DFT results

| compound | symmetry | case | functional | remark | result | lab value |
|---|---|---|---|---|---|---|
| RbRhTe2 | No. 166 | - | r²SCAN | - | formation energy -0.7 eV per atom | - |
| B5P4Sb | Imm2 | - | r²SCAN | doubtful | electron effective mass 0.30 electron masses | - |
| D03-ordered triiron aluminide | - | +1.2% isotropic strain within the (111) plane | PBEsol | - | density of states within about 0.2 eV of the Fermi level 0.891 states/eV per atom; mean Fermi velocity 2.420 10⁵ m/s; spin polarisation near the Fermi level -40.79 %; largest spin moment on one atom 2.384 μB; energy relative to the unstrained cell 4.171 meV/atom; mean in-plane stress, positive in tension 5.076 GPa | unstrained Fe3Al (D03, Fm-3m): ordered moment 1.46 μB (for Fe, 298 K, A site, neutron diffraction) |
| TaV2N3 | No. 123 | - | PBEsol+DMFT | - | largest lasting moment of a d shell in the paramagnet 0.251 μB; largest instantaneous moment of a d shell 1.707 μB; mass enhancement of the quasiparticles 1.248 | - |
| BaSe2Te | No. 9 | - | PBEsol | - | formation energy -0.9 eV per atom | - |
| Mn2FeB2 | No. 65 | - | PBEsol | - | bulk modulus 248 GPa | - |
| Ce3GaN | No. 221 | - | r²SCAN | doubtful | shear modulus (Hill average) 46.01 GPa; Young's modulus (Hill average) 108.7 GPa; elastic constant C11 130.8 GPa; elastic constant C12 19.93 GPa; elastic constant C44 40.62 GPa; Poisson's ratio (Hill average) 0.181 | - |
| Cs3TaS4 | No. 217 | - | HSE06 | - | calculated band gap 3.7 eV | - |